Simulation summary

- HfZnGa2 (space group P4/mmm): PBEsol ρph(300 K) along the highest-conductivity axis, with SOC 8.02 micro-ohm cm, resistivity anisotropy ρ_max/ρ_min with SOC 1.13, phonon contribution to the resistivity at 77 K (Ziman formula, spin-orbit effects included) 1.43 micro-ohm cm, relative temperature coefficient of the electron-phonon resistivity, d(ln ρ)/dT, at room temperature with spin-orbit coupling (SOC) 0.357 % per K, Drude relaxation time at room temperature with spin-orbit coupling 14.6 fs, Drude plasma frequency ωp from PBEsol with SOC 6.21 eV
- FeB-type HfB: PBEsol ρph(300 K) along the highest-conductivity axis, with SOC 11.18 micro-ohm cm, resistivity anisotropy ρ_max/ρ_min with SOC 2.40, phonon contribution to the resistivity at 77 K (Ziman formula, spin-orbit effects included) 2.26 micro-ohm cm, relative temperature coefficient of the electron-phonon resistivity, d(ln ρ)/dT, at room temperature with spin-orbit coupling (SOC) 0.411 % per K, Drude relaxation time at room temperature with spin-orbit coupling 12.6 fs, Drude plasma frequency ωp from PBEsol with SOC 4.67 eV
- Pt-Hg-Zn compound Pt4HgZn3 (space group P4/mmm, No. 123): PBEsol ρph(300 K) along the highest-conductivity axis, with SOC 3.72 micro-ohm cm, resistivity anisotropy ρ_max/ρ_min with SOC 1.40, phonon contribution to the resistivity at 77 K (Ziman formula, spin-orbit effects included) 0.93 micro-ohm cm, relative temperature coefficient of the electron-phonon resistivity, d(ln ρ)/dT, at room temperature with spin-orbit coupling (SOC) 0.347 % per K, Drude relaxation time at room temperature with spin-orbit coupling 25.0 fs, Drude plasma frequency ωp from PBEsol with SOC 6.52 eV